barium strontium titanium oxide (BaSrTi2O6) (space group P4mm), (110) plane strained biaxially by -2%
functional: GGA-PBE
theoretical E_gap: 1.77 eV
measured: Ba0.5Sr0.5TiO3 (alloy, Pm-3m): optical gap 3.05 eV (film, spin-coated at 5500 rpm on Si, annealed at 850 C, Tauc plot from reflectance)

HfZr2GeO8 (space group I-4), (001) plane strained biaxially by -1%
functional: GGA-PBE
theoretical E_gap: 4.31 eV